First-principles data

rev-vdW-DF2 run on amorphous SiO₂ surface model (OH coverage = 4.1 nm⁻²), band of the bend of OH bonded to Si (mixed with the antisymmetric Si-O stretch of O bonded to two Si; the 2nd highest in wavenumber of 3 such; one mode per cell) at the reacting site before the step O-H* + O-SiMe2(NMe2)* → (O)2SiMe2* + HNMe2 (earlier: SiMe2(NMe2)2 binds at O-H and loses NMe2 as HNMe2), A_cell = 1.5 nm² (remark: not checked against measurements; one small patch, and a learned potential made the glass) finished: integrated IR absorption intensity per cell, polarised along the surface normal = 52 km/mol
B3LYP-D4/C-PCM run on first transition state in the aqueous cleavage of the Si-O bond of Si(C(CH3)3)(OH)2-OSiH3 (a cluster model of a low-k film or a silane's monolayer) by F⁻, 3 further explicit waters, etchant at 1 mol/L, associative path; at this point: Si-F forms finished: d(Si–O) for the bond to the leaving group = 1.679 Å, imag. freq. (abs. value) = 158 cm⁻¹, forming Si–F bond distance = 2.269 Å, ∠(incoming group···central atom–leaving group) = 167 degrees
rev-vdW-DF2//r2SCAN+rVV10 run on hydroxylated wurtzite ZnO(0001), with 5.6 bridging OH per nm², reaction OH* + BuSH → SBu* + H2O (BuSH = butanethiol), 1.08 nm² cell (remark: not checked against measurements; the polar slab has an unscreened field) finished: reaction energy with the products still adsorbed, referenced to the separated reactants = -1.78 eV, reaction energy to the fully separated products, referenced to the separated reactants = -0.61 eV, ΔE, separated reactants → separated products, annealed surface = -0.83 eV, product desorption energy = 1.18 eV
ωB97M-V//ωB97X-D3(BJ) run on H-loss channel forming GaH(AsH₃)⁻ in DEA to gaseous GaH₂(AsH₃) (remark: not checked against measurements) finished: thermodynamic threshold (T = 0 K) = 1.62 eV